Calculated properties

Task: estimate the r2SCAN+rVV10 result for matlockite-type lanthanum oxychloride.
Answer: calculated density 5.45 g cm⁻³ and cohesion energy 6.38 eV/atom
In experiments on LaOCl (P4/nmm), the density is 5.41 g/cm³.

Task: estimate the r2SCAN+rVV10 result for YCuW2O8 (P-1).
Answer: electric field gradient V_zz at the Cu site -8.44 10²¹ V/m², η_Q(Cu) 0.43, ⁶³Cu NQR frequency 23.14 MHz and ⁶³Cu quadrupole coupling constant 44.91 MHz

Q: What does HSE06 hybrid DFT give for NaZnP (No. 129)?
A: The calculated band gap is 1.8 eV.

Task: estimate the r2SCAN meta-GGA result for ZrNbZn4 (No. 216).
Answer: calculated band gap 0.0 eV

Q: What does r2SCAN+U give for Tl2NiMnO6 (No. 148)?
A: The smallest energy separation to the next band among states near the valence band maximum is 0.00 eV, the hole effective mass in the lightest direction is 1.36 m₀, the effective hole mass m_h* along the direction of largest mass is 1.43 m₀ and the splitting between the top two valence bands at the VBM is 0.31 eV.

Task: estimate the r2SCAN meta-GGA result for K2TiH6 (No. 155).
Answer: V/N 19 Å³ per atom

Q: What does phonons alone in r2SCAN, at 300 K give for Sc3HgO (No. 221)?
A: The r2SCAN electron mean free path at room temperature is 8.9 nm.

Q: What does r2SCAN+rVV10 give for Na2ZnTiSe4 (No. 82)?
A: The calculated density is 3.66 g cm⁻³, the E_compound − E_competing phases is 90 meV atom⁻¹ and the cohesion energy is 3.59 eV/atom.